ωB97M-V//r2SCAN+rVV10 predicts that the etch step *TiF2 + *O + HF(g) + HF(g) → *TiF2-F + *O-H + HF(g) (HF splitting its H-F bond over TiF2 and O, with a second HF as the proton's relay) on TiO2(110) (rutile, fluorinated, terminal F: 5.2 nm⁻², bridging F: 5.2 nm⁻²) (initial bonds (Å) of one Ti at the site: O 1.86, O 1.90, O 1.90, O 2.02, F 1.97, F 1.97, cell area (nm²): 1.15) (remark: not checked against measurements; sensitive to the slab's thickness; the surface is metastable, as it has a lower form) has a total adsorption energy of both molecules before reaction, negative if bound of -0.59 eV, an energy of the separated products relative to the separated reactants of 0.55 eV and a final-state energy before desorption, relative to the separated reactants of 0.22 eV. rev-vdW-DF2//r2SCAN+rVV10 predicts that the reaction N-H* + Ru(EtCp)2 → N-Ru(EtCp)* + EtCpH (Ru(EtCp)2 = bis(ethylcyclopentadienyl)ruthenium) at a full inhibitor layer of methanesulfonic acid (bound by MeSO3H + NH2* → CH3SO3* + NH3; 3.4 per nm²), less one molecule per cell, on NH2/NH-terminated amorphous Si3N4 (4.3 NH2/nm², 4.3 NH/nm²) (lateral cell area: 1.16 nm²) (remark: not checked against measurements; its edge-sharing tetrahedra may be unusually reactive; one patch of a glass that a learned potential made; the separated products may be too high; the slab has a lower form) has a reaction energy to the fully separated products, referenced to the separated reactants of 2.37 eV. r2SCAN-D4//ωB97X-D3(BJ) predicts that the gas-phase dissociative electron attachment e⁻ + Ta(NtBu)H2 → TaH2⁻ + NtBu (remark: not checked against measurements; a ground state's spin is unsure) has a thermochemical threshold at 0 K of 5.51 eV. rev-vdW-DF2 gives the reaction RuO3(OH)* + H* → RuO3* + H2O* on Ru(10-15) (remark: this method missed its lab check; the saddle is only one stage's, and another may be higher; DFT didn't follow the whole path) a reaction barrier referenced to the separately adsorbed reactants of 1.15 eV. r²SCAN gives the Σ3 (55-1)/(117)[1-10] ATGB of CsCl-type IrAl (remark: a lower structure may exist) a r_void,max (void center to nearest nucleus) of 2.14 Å. HSE06 on r2SCAN geometries predicts that an O atom (bonded to 3 In and 1 Zn; 3.60 Å from the defect) at an O vacancy (charge +2; the missing O was bonded to 4 In; nearest metals In at 2.4 Å, In at 2.4 Å, In at 2.5 Å, In at 2.7 Å and Zn at 3.0 Å) in amorphous ternary oxide containing indium and zinc in a mole ratio of 1 to 2 (remark: such values missed their lab check; a learned potential made the glass; the structure isn't a minimum in HSE06) has an oxygen-17 quadrupolar coupling C_Q of 2.95 MHz. r2SCAN on HSE06 geometries gives the Mg-N pair (Mg_Hf–N_O) in monoclinic HfO2 (charge +2, spin 1/2, on the O site with 3 Hf at a mean 2.08 Å, about C1 symmetry, nucleus: O with 1 N at 1.36 Å and 2 Hf at 2.15 to 2.26 Å, 1.36 Å from the atom with the most spin) a ¹⁷O CQ of -11.5 MHz and a Voronoi atomic spin population ρ of 0.135 electrons. r2SCAN+rVV10 predicts that wurtzite GaN with Gd on 33.3% of the cation sites (stress-free, one quasi-random Ga32Gd16N48 cell, lowest unconstrained path found for polarization reversal in 48 formula units) (remark: not checked against measurements) has an activation barrier for ferroelectric switching of 49.4 meV per formula unit. HSE gives Cl at an interstitial site in low-density amorphous InGaZnO4, ρ = 5.53 g cm⁻³ (at a site hosting a chloride anion at q = -1, Cl coordinated to Ga (2.37 Å) and Zn (2.43 Å), EF = EC, ½Cl2 reference) (remark: a learned potential made the glass; not checked against measurements; one site in one model) a formation energy in charge state -1 of -0.86 eV. CCSD(T)//ωB97X-D3(BJ) gives gaseous Al(NH3) (name: amminealuminium) (remark: not checked against measurements) an anion vertical detachment energy (anion consists of loosely bound fragments) of 0.58 eV. transition-state theory on rev-vdW-DF2//r2SCAN+rVV10 predicts that the reaction OH* + BuSH → SBu* + H2O (BuSH = butanethiol) on wurtzite CoO(0001) with 5.7 bridging OH per nm² (a model of native cobalt oxide) (surface cell area 1.40 nm², p = 10 Pa) (remark: this method missed its lab check on sticking probabilities; this method nearly closes the oxide's gap) has a log10 of the reverse rate constant in s⁻¹ at 250 °C of 11.2 and a log10 of the reaction probability at 250 °C of 0.0. B2GP-PLYP-D3(BJ)//ωB97X-D3(BJ) gives the gas-phase dissociative ionization e⁻ + Ni(NH2)2 → Ni(NH2)⁺ + NH2 + 2 e⁻ (remark: not checked against measurements) a thermochemical threshold at 0 K of 10.45 eV. rev-vdW-DF2 gives AlBrCl/Al3Ti(110) (Al-terminated) a d(Al_ads–Ti_surf), shortest of 2.58 Å, a shortest Al-Al bond length at the adsorbate/surface interface of 2.87 Å, a d(Br_ads–Al_surf), shortest of 2.85 Å, a d(Cl_ads–Al_surf), shortest of 2.64 Å, an intramolecular Al–Br bond length of the adsorbed species of 2.40 Å and an intramolecular Al–Cl bond length of the adsorbed species of 2.24 Å. DD-r2SCAN predicts that a F substitutional on O (F_O) in alpha-quartz SiO2 (lowest-energy structure taken separately for each charge) (remark: not checked against measurements) has a lowest eigenvalue of the elastic dipole tensor in charge state -1, with the Fermi level at the VBM (positive for lattice expansion) of -3.5 eV, a middle eigenvalue of the elastic dipole tensor, charge state -1, EF at the valence band maximum (positive for lattice expansion) of -0.8 eV and a highest elastic dipole principal value for the defect with charge -1, Fermi level at the top of the valence band (expansion positive) of 3.9 eV. HSE06 (relaxed in HSE06) + transition-state theory with r2SCAN prefactors predicts that O-vacancy defect in an a-Ga-Zn-O film composition of Ga:Zn = 1:5 (atomic) (mean of the values at the individual sites) (remark: a learned potential made the glass; not checked against measurements; in r2SCAN it would probably ionise first at most sites; a larger cell would probably lower r2SCAN's barrier at most sites) has a log10 of the vacancy hop rate (s⁻¹), lowest-barrier hop, charge state 0, 100 °C of -8.9, a log10 of the vacancy hop rate (s⁻¹), lowest-barrier hop, charge state 0, 250 °C of -2.4 and a log10 of the vacancy hop rate (s⁻¹), lowest-barrier hop, charge state 0, 400 °C of 1.2. DD-RSH-CAM predicts that a B substitutional on Ca (B_Ca) in fluorite CaF2 (remark: the host's gap may be too wide; this method missed its lab check) has a (-1/+1) thermodynamic transition level above the valence band edge of 10.35 eV, a (-1/+1) thermodynamic transition level below the conduction band edge of 2.99 eV, a (-2/-1) thermodynamic transition level above the valence band edge of 11.37 eV, a (-2/-1) thermodynamic transition level below the conduction band edge of 1.98 eV, a (-3/-2) thermodynamic transition level above the valence band edge of 12.26 eV and a (-3/-2) thermodynamic transition level below the conduction band edge of 1.08 eV. transition-state theory on optB88-vdW//r2SCAN+rVV10 gives tricarbonyl(trimethylenemethane)ruthenium adsorbed on a full inhibitor layer of butanethiol (bound by BuSH + OH* → C4H9S* + H2O; 3.0 per nm²), less one molecule per cell, on hydroxylated ZrO2(-111) in the monoclinic phase, with 4.5 bridging OH/nm² (lateral cell area: 1.33 nm²) (remark: not checked against measurements; with estimated vibrations) an activation energy for molecular desorption from the Arrhenius equation at 250 °C of 1.10 eV, a log10 of the rate constant for non-dissociative desorption in s⁻¹ at 150 °C of 4.9, a log10 of the rate constant for non-dissociative desorption in s⁻¹ at 250 °C of 7.5 and a log10 of the rate constant for non-dissociative desorption in s⁻¹ at 350 °C of 9.2. optB88-vdW//rev-vdW-DF2 predicts that the reaction 7/12 NbSi2(s) + SiH3N(CH3)2(g) → 1/4 Si3N4(s) + 7/12 NbC(s) + 17/12 SiC(s) + 9/2 H2(g) (remark: not checked against measurements) has a reaction energy from total electronic energies of -1.89 eV, a reaction Gibbs energy at 200 °C with all gaseous species at partial pressures of 1 bar of -4.18 eV, a reaction Gibbs energy at 300 °C with all gaseous species at partial pressures of 1 bar of -4.51 eV and a reaction Gibbs energy at 400 °C with all gaseous species at partial pressures of 1 bar of -4.85 eV. PBE0-D3(BJ)//ωB97X-D3(BJ) predicts that the gas-phase dissociative electron attachment e⁻ + GaCl2Br → GaCl2 + Br⁻ (remark: not checked against measurements) has a thermochemical threshold at 0 K of 0.25 eV. PBEsol + transition-state theory with r2SCAN vibrations gives Al on Pd's site paired with one Pd vacancy in Pd2Al3 (P-3m1) (remark: the same calculation in r2SCAN missed its lab check on diffusion in compounds; a lower path may exist) a log10 D_defect (cm²/s) at 300 °C, in-plane (⊥ c) of -18.2. RPBE//rev-vdW-DF2 predicts that CH2CC* on Mo(110) (remark: the same calculation in rev-vdW-DF2 missed its lab check) has a formation energy relative to CH4(g) and H2(g) of 3.28 eV. CCSD(T)//ωB97X-D3(BJ) gives gaseous BMe(PH3) (name: methyl(phosphine)boron) (remark: not checked against measurements; a ground state's spin is unsure; a structure keeps a stray imaginary mode) an adiabatic IP (cation undergoes rearrangement) of 5.74 eV. DD-PBE0 on HSE06 geometries predicts that the Ge-N pair (Ge_Si–N_Si) in diamond cubic Si (charge 0, spin 1/2, about C3v symmetry, nucleus: Si with 4 Si at 2.34 to 2.36 Å, 3.84 Å from the atom with the most spin, mean of 6 alike) (remark: sensitive to the k-mesh; the isotropic part lacks core polarization) has an isotropic HFCC of ²⁹Si of -4.46 MHz and an axial spin-dipolar term b of the ²⁹Si A-tensor (A∥ = a_iso + 2b) of 0.24 MHz. r2SCAN-D4//ωB97X-D3(BJ) predicts that the gas-phase dissociative ionization e⁻ + Si(OH)(OMe)2 → Si(OMe)2⁺ + OH + 2 e⁻ (remark: not checked against measurements) has a thermochemical threshold at 0 K of 11.83 eV. r²SCAN predicts that Li2LaTa2O7 (I4/mmm) (r²SCAN geometry) has an areal ballistic conductance for transport normal to the (001) plane of 0.00872 ×10¹⁵ S/m², an areal ballistic conductance for transport normal to the (100) plane of 0.235 ×10¹⁵ S/m², an areal ballistic conductance for transport normal to the (110) plane of 0.247 ×10¹⁵ S/m², an areal ballistic conductance for transport normal to the (101) plane of 0.230 ×10¹⁵ S/m² and an areal ballistic conductance for transport normal to the (111) plane of 0.244 ×10¹⁵ S/m². LDA gives Hf0.5Zr0.5O2 (polar orthorhombic, Pca2_1) with La on 6.25% of cation sites and O-site vacancies of which 1.56% of O sites are compensating and 3.12% uncompensated (zero pressure, one Hf15Zr15La2O61 SQS) (remark: not checked against measurements) an a lattice parameter of 5.218 Å, a unit-cell edge b of 5.017 Å and a lattice constant c of 5.041 Å. transition-state theory on HSE06-D3(BJ)//r2SCAN+rVV10 gives the reaction Ga(CH3)2* → GaCH3* + CH3* (decomposition of an adsorbed fragment; the group's CH3 moves to a surface Ga atom that is three or more bonds from its site, and its Ga atom bonds to a surface N atom that is two bonds from its site) at two bonded surface atoms (Ga-H and N-Ga(CH3)2) on otherwise uncovered (10-10) surface of GaN (1.32 nm² slab cell) (remark: r2SCAN+rVV10 missed its lab check on barriers) a lg(k/s⁻¹) at 700 °C of 11.3, a lg(k/s⁻¹) at 900 °C of 11.5 and a lg(k/s⁻¹) at 1100 °C of 11.6. r2SCAN ΔSCF gives an O atom (neighbours Zn at 1.98 Å (which has 4 O), In at 2.07 Å (4 O), Zn at 2.09 Å (4 O), Zn at 2.13 Å (4 O); 2.54 Å from the defect) at an O vacancy (charge +2; the missing O was bonded to 2 In and 2 Zn; nearest metals In at 2.5 Å, Zn at 2.6 Å, Zn at 2.6 Å, Zn at 2.6 Å and In at 2.7 Å) in amorphous InGaZnO_x (In/Ga/Zn molar ratio 5/1/6) (remark: not checked against measurements; a learned potential made the glass; without the cell's charged background, about 0.2 eV higher per unit of positive charge) a ΔEB(O 1s) with respect to the pristine-film O average of 0.69 eV. LDA predicts that Gd-doped wurtzite GaN with Gd on 16.7% of cation sites ((0001) epitaxial film, biaxial strain of +3%, alloy modelled by one Ga40Gd8N48 SQS, spatially uniform P reversal passing through hexagonal BN-like layers) has a half of the polarisation reversal 2P_s along the c-axis of 109.4 μC cm⁻². r2SCAN+rVV10 gives hydroxylated rutile SnO2(110), with 4.7 terminal OH and 4.7 bridging OH per nm², after replacing 9.3 OH per nm² by Cl (1.29 nm² cell) (remark: from a provisional projection; sensitive to the slab's thickness) a back-bond strength as mean ICOHP before modification, Sn–O bonds that stay intact at surface Sn bonding to 1 added Cl of -4.54 eV and an avg. ICOHP (Sn–O back bonds, intact), after modification, surface Sn bound to 1 added Cl of -4.34 eV. scalar-relativistic LDA predicts that a pair of neutral Sc and Co atoms in vacuum (lowest state found, E(AB) − E(A) − E(B)) (remark: not checked against measurements) has an energy relative to the separated atoms at R = 1.1 Å of 25.62 eV, an energy relative to the separated atoms at R = 1.2 Å of 11.31 eV, an energy relative to the separated atoms at R = 1.3 Å of 2.881 eV, an energy relative to the separated atoms at R = 1.4 Å of -1.838 eV, an energy relative to the separated atoms at R = 1.5 Å of -4.298 eV and an energy relative to the separated atoms at R = 1.6 Å of -5.439 eV. ωB97M-V//ωB97X-D3(BJ) predicts that gaseous Ni(OAc)⁻ (triplet, anion of: (acetato)nickel) (remark: the singlet is spin-contaminated, so the true gap is probably about twice this; a ground state's spin is unsure) has a singlet–triplet electronic energy gap (ES − ET) of 0.07 eV.